{"compound": "DyNi2B2C", "space_group": "I4/mmm", "method": "DFT (r2SCAN)", "absorption of a small sphere in water (400 to 700 nm) [μm²/μm³]": 17, "absorption of a small sphere in water (700 to 1350 nm) [μm²/μm³]": 7.0}